gas-phase oxidative addition Rh(C2H4)2(acac) + N2H4 → Rh(C2H4)2(acac)(NH2)2, acac: acetylacetonate by transition-state theory with Eckart tunneling on ωB97M-V//ωB97X-D3(BJ) (remark: this method missed its lab check on rates; spin-contaminated; may be far slower at low pressure) -> log10 of the rate constant in cm³ molecule⁻¹ s⁻¹ (100 °C, high-pressure limit) -44.1, log10 of the rate constant in cm³ molecule⁻¹ s⁻¹ (200 °C, high-pressure limit) -37.8, log10 of the rate constant in cm³ molecule⁻¹ s⁻¹ (300 °C, high-pressure limit) -33.6, log10 of the rate constant in cm³ molecule⁻¹ s⁻¹ (400 °C, high-pressure limit) -30.6
gas-phase reaction MoH2Cp2 + Si(NH2)(OSiH3)3 → MoH2(NH2)Cp + Si(OSiH3)3(cyclo[CHCHCHCHCH]), second reactant: a molecular model of an amino group on oxide; surface modeled: silicon oxynitride by transition-state theory with Eckart tunneling on r2SCAN-D4//ωB97X-D3(BJ) (remark: not checked against measurements; another of the model's groups binds in the highest saddle, which may lie too low; part of the path wasn't followed, so the barrier may be higher) -> log10 of the rate constant in cm³ molecule⁻¹ s⁻¹ (100 °C, high-pressure limit) -49.9, log10 of the rate constant in cm³ molecule⁻¹ s⁻¹ (200 °C, high-pressure limit) -43.2, log10 of the rate constant in cm³ molecule⁻¹ s⁻¹ (300 °C, high-pressure limit) -38.7, log10 of the rate constant in cm³ molecule⁻¹ s⁻¹ (400 °C, high-pressure limit) -35.6
gas-phase conversion of WH2Br3 to WH3Br2 via protonolysis by H2 with release of HBr by transition-state theory with Eckart tunneling on ωB97M-V//ωB97X-D3(BJ) (remark: this method missed its lab check on rates; strong spin-orbit coupling is left out) -> log10 of the rate constant in cm³ molecule⁻¹ s⁻¹ (100 °C, high-pressure limit) -26.7, log10 of the rate constant in cm³ molecule⁻¹ s⁻¹ (200 °C, high-pressure limit) -23.6, log10 of the rate constant in cm³ molecule⁻¹ s⁻¹ (300 °C, high-pressure limit) -21.6, log10 of the rate constant in cm³ molecule⁻¹ s⁻¹ (400 °C, high-pressure limit) -20.1
gas-phase ligand exchange NiCp(NO) + AlH3 → NiH(NO) + AlH2Cp by transition-state theory with Eckart tunneling on PBE0-D3(BJ)//ωB97X-D3(BJ) (remark: not checked against measurements; in ωB97M-V at 300 °C it's limited by the products' separation, so only an upper bound; spin-contaminated; overstated, as the saddle lies below the reactants) -> log10 of the rate constant in cm³ molecule⁻¹ s⁻¹ (100 °C, high-pressure limit) -23.4, log10 of the rate constant in cm³ molecule⁻¹ s⁻¹ (200 °C, high-pressure limit) -19.8, log10 of the rate constant in cm³ molecule⁻¹ s⁻¹ (300 °C, high-pressure limit) -17.4, log10 of the rate constant in cm³ molecule⁻¹ s⁻¹ (400 °C, high-pressure limit) -15.7
homogeneous gas reaction SiH2I2 + GeH3 → SiH2I + GeH3I (abstraction route) by transition-state theory with Eckart tunneling on r2SCAN-D4//ωB97X-D3(BJ) -> log10 of the rate constant in cm³ molecule⁻¹ s⁻¹ (100 °C, high-pressure limit) -13.8, log10 of the rate constant in cm³ molecule⁻¹ s⁻¹ (200 °C, high-pressure limit) -13.6, log10 of the rate constant in cm³ molecule⁻¹ s⁻¹ (300 °C, high-pressure limit) -13.5, log10 of the rate constant in cm³ molecule⁻¹ s⁻¹ (400 °C, high-pressure limit) -13.4
gas-phase conversion of PtHCl(CO)2 to PtH2(CO)2 via protonolysis by H2 with release of HCl by transition-state theory with Eckart tunneling on PW6B95-D3(BJ)//ωB97X-D3(BJ) (remark: the same calculation in ωB97M-V missed its lab check on rates) -> log10 of the rate constant in cm³ molecule⁻¹ s⁻¹ (100 °C, high-pressure limit) -30.1, log10 of the rate constant in cm³ molecule⁻¹ s⁻¹ (200 °C, high-pressure limit) -26.3, log10 of the rate constant in cm³ molecule⁻¹ s⁻¹ (300 °C, high-pressure limit) -23.8, log10 of the rate constant in cm³ molecule⁻¹ s⁻¹ (400 °C, high-pressure limit) -22.0
gas-phase oxidative addition WCp2 + HF → WHCp2F by transition-state theory with Eckart tunneling on ωB97M-V//ωB97X-D3(BJ) (remark: this method missed its lab check on rates; needs a change of spin, so may be far slower; may be far slower at low pressure; a path in another spin may be far faster; strong spin-orbit coupling is left out) -> log10 of the rate constant in cm³ molecule⁻¹ s⁻¹ (100 °C, triplet path, high-pressure limit) -21.8, log10 of the rate constant in cm³ molecule⁻¹ s⁻¹ (200 °C, triplet path, high-pressure limit) -19.9, log10 of the rate constant in cm³ molecule⁻¹ s⁻¹ (300 °C, triplet path, high-pressure limit) -18.6, log10 of the rate constant in cm³ molecule⁻¹ s⁻¹ (400 °C, triplet path, high-pressure limit) -17.6
silyl-transfer reaction CuI + SiH2Cl2 → Cu(SiHCl2) + HI in the gas phase by transition-state theory with Eckart tunneling on PBE0-D3(BJ)//ωB97X-D3(BJ) (remark: not checked against measurements) -> log10 of the rate constant in cm³ molecule⁻¹ s⁻¹ (100 °C, high-pressure limit) -22.7, log10 of the rate constant in cm³ molecule⁻¹ s⁻¹ (200 °C, high-pressure limit) -20.1, log10 of the rate constant in cm³ molecule⁻¹ s⁻¹ (300 °C, high-pressure limit) -18.7, log10 of the rate constant in cm³ molecule⁻¹ s⁻¹ (400 °C, high-pressure limit) -17.7
the gas-phase protolysis W(NH2)2Br3 + NH3 → W(NH2)3Br2 + HBr by transition-state theory with Eckart tunneling on PW6B95-D3(BJ)//ωB97X-D3(BJ) (remark: the same calculation in ωB97M-V missed its lab check on rates; strong spin-orbit coupling is left out) -> log10 of the rate constant in cm³ molecule⁻¹ s⁻¹ (100 °C, high-pressure limit) -16.3, log10 of the rate constant in cm³ molecule⁻¹ s⁻¹ (200 °C, high-pressure limit) -15.7, log10 of the rate constant in cm³ molecule⁻¹ s⁻¹ (300 °C, high-pressure limit) -15.3, log10 of the rate constant in cm³ molecule⁻¹ s⁻¹ (400 °C, high-pressure limit) -15.0
the gas-phase addition WOF4 + Si2H6 → W(SiH3O)(SiH3)F4 by transition-state theory with Eckart tunneling on PBE0-D3(BJ)//ωB97X-D3(BJ) (ωB97X-V for some structures) (remark: not checked against measurements; may be far slower at low pressure) -> log10 of the rate constant in cm³ molecule⁻¹ s⁻¹ (100 °C, high-pressure limit) -36.4, log10 of the rate constant in cm³ molecule⁻¹ s⁻¹ (200 °C, high-pressure limit) -31.7, log10 of the rate constant in cm³ molecule⁻¹ s⁻¹ (300 °C, high-pressure limit) -28.6, log10 of the rate constant in cm³ molecule⁻¹ s⁻¹ (400 °C, high-pressure limit) -26.4
gas-phase conversion of SiHCl(OH)2 to SiH(OH)3 via protonolysis by H2O with release of HCl by transition-state theory with Eckart tunneling on r2SCAN-D4//ωB97X-D3(BJ) (remark: the same calculation in ωB97M-V missed its lab check on rates) -> log10 of the rate constant in cm³ molecule⁻¹ s⁻¹ (100 °C, high-pressure limit) -22.4, log10 of the rate constant in cm³ molecule⁻¹ s⁻¹ (200 °C, high-pressure limit) -20.7, log10 of the rate constant in cm³ molecule⁻¹ s⁻¹ (300 °C, high-pressure limit) -19.5, log10 of the rate constant in cm³ molecule⁻¹ s⁻¹ (400 °C, high-pressure limit) -18.7
the gas-phase ligand exchange Al(CH3)2Cl + SiH2I2 → Al(CH3)ClI + SiH2ICH3 by transition-state theory with Eckart tunneling on PBE0-D3(BJ)//ωB97X-D3(BJ) (remark: not checked against measurements) -> log10 of the rate constant in cm³ molecule⁻¹ s⁻¹ (100 °C, high-pressure limit) -26.0, log10 of the rate constant in cm³ molecule⁻¹ s⁻¹ (200 °C, high-pressure limit) -23.8, log10 of the rate constant in cm³ molecule⁻¹ s⁻¹ (300 °C, high-pressure limit) -22.4, log10 of the rate constant in cm³ molecule⁻¹ s⁻¹ (400 °C, high-pressure limit) -21.3